DFT results

Crystal & Symmetry & Case & Theory & Remark & Theoretical band gap [eV] & experimental value \\
\hline
In₆TeSSe₄ & - & isolated sheet & HSE & doubtful: a label or description may not fit the structure that was computed & 1.83 & - \\
rock salt indium nitride & #225 & - & HSE & - & 0.94 & InN (P63mc): band gap 0.7 eV (approximate) \\